Simulation summary

crystal & symmetry & system & method & remark & result \\
\hline
C5 Si4 Ti1 & R3m, #160 & at 2 GPa & DFT (LDA) & - & hole mass (harmonic mean over directions) 0.761 m_e \\
Ag1 Au1 La1 & P-6m2, #187 & - & DFT-PBE & - & density 9.890 g/cm³; mean distance to the nearest neighbour 2.957 Å; lattice constant a 4.790 Å; lattice constant c 3.750 Å; mean distance from the Au site to its 3 nearest neighbours 2.765 Å \\
Mo1 Se5 V1 & I4mm, #107 & - & PET-MAD-S 1.6 (machine-learned potential) & - & volume 35.3 Å³ per atom \\
As1 Mg2 Rb1 Se1 & I-4m2, #119 & -1% biaxial strain in the (001) plane & DFT-PBEsol & without LO-TO splitting & highest zone-center phonon frequency 321 cm⁻¹ \\